DFT results

compound & space group & system & functional & remark & result \\
\hline
4H-silicon carbide & - & H$_\text{i}$ center, most stable configuration of each charge state & DFT-r2SCAN & not checked against measurements & Ω$_{rel}$ for q = +1 with E$_F$ at the valence-band maximum 2.1 Å^3; relaxation volume in charge state +1 with the Fermi level at the conduction band minimum 2.5 Å^3; ∂E^f/∂ε$_{biax}$, (001) plane, tensile ε > 0, q = +1, E$_F$ = VBM -81 meV/%; rate of change of the formation energy with uniaxial-stress tensile strain along [100], q = +1, Fermi energy at the valence band edge, lowest value over orientations -69 meV/%; formation energy change per unit tensile strain under [100] uniaxial stress, highest value over orientations, q = +1, E$_F$ at the valence band maximum -14 meV/% \\
gaseous Pt(C2H4)(CO)3 & - & name: tricarbonyl(ethylene)platinum & PBE0-D3(BJ)//ωB97X-D3(BJ) & not checked against measurements & VIE 8.56 eV; adiabatic ionisation energy 7.75 eV; AEA (anion consists of loosely bound fragments) 1.17 eV; anion vertical detachment energy (anion consists of loosely bound fragments) 1.59 eV \\
Al-terminated CsCl-type RuAl(100) with 16.1 O atoms per nm², deposited at random and annealed & - & mean over 2 configurations, 142 Å² surface unit cell & r²SCAN + Boltzmann transport & this method missed its lab check on pure metals; a wider cell would probably scatter more & diffuse scattering fraction 1 - p (0 for specular scattering) 0.451; excess resistivity × film thickness per surface, thick-film limit 3.76 μΩ cm nm \\
amorphous Al2O3 with 7.2 OH per nm² & - & reaction [C5H7O2]* + Mo(CO)6 → [C5H7O2]Mo(CO)5* + CO at a full inhibitor layer of acetylacetone (enol) (bound by Hacac + OH* → C5H7O2* + H2O; 3.6 per nm²), less one molecule per cell,, 1.11 nm² cell, gas at 10 Pa & transition-state theory on r²SCAN+rVV10 & not checked against measurements; one patch of a glass that a learned potential made; the slab has a lower form; with estimated vibrations & Arrhenius activation energy at 250 °C, relative to the adsorbed state 1.27 eV; log10 of the prefactor of the reaction from the adsorbed state in s⁻¹ at 250 °C 13.3; lg(k/s⁻¹) for the reaction starting from the adsorbed state, 250 °C 1.1; log10(k_−1/s⁻¹) for the reverse step at 250 °C 8.1; base-10 logarithm of the reactive sticking coefficient, 250 °C -11.6 \\
TaN (tantalum nitride) & P$\bar{6}$m2 & freestanding (10$\bar{1}$0) thin film (t = 1.27 nm), thickness: 10 atomic layers, surfaces: nonequivalent, top termination: Ta, temperature: 300 K, current direction: [0001] & RPBE on rescaled r²SCAN geometries & not checked against measurements; a slightly lower magnetic state may exist & ballistic conductance per unit width for a Fermi level shift of -0.2 eV 8.38 G₀/nm; ballistic conductance per unit width for a Fermi level shift of -0.1 eV 7.39 G₀/nm; ballistic conductance per unit width for a Fermi level shift of +0.1 eV 4.84 G₀/nm; ballistic conductance per unit width for a Fermi level shift of +0.2 eV 4.31 G₀/nm \\
gas-phase ion-pair formation e⁻ + Ge(O)Me → GeO⁻ + CH3⁺ + e⁻ & - & - & ωB97M-V//ωB97X-D3(BJ) & not checked against measurements & thermochemical threshold at 0 K 10.04 eV \\
SiO2 on the polar faces of 4H-SiC (model 4) & - & model's 3 O atoms bonded to one C and one Si in the amorphous SiO2 in a stack & PBEsol on HSE06 geometries & atoms' shifts narrowly missed their lab check; one small model of the interface & mean O 1s chemical shift (initial state) from the average binding energy in the bulk-like region of the amorphous SiO$_2$ 0.59 eV; lowest value of the initial-state O 1s core-level shift (CLS) with the mean line inside the a-SiO$_2$ layer taken as zero 0.56 eV; maximum initial-state O 1s XPS chemical shift, measured from the mean peak position inside the amorphous SiO$_2$ 0.64 eV \\
electron-induced loss of a singly charged chlorine cation from gas-phase TiCl$_2$Br$_2$ leaving neutral TiClBr$_2$ and 2 free electrons & - & - & CCSD(T)//ωB97X-D3(BJ) & not checked against measurements; some of this molecule's thresholds have a large triples correction & thermochemical threshold at 0 K 16.89 eV \\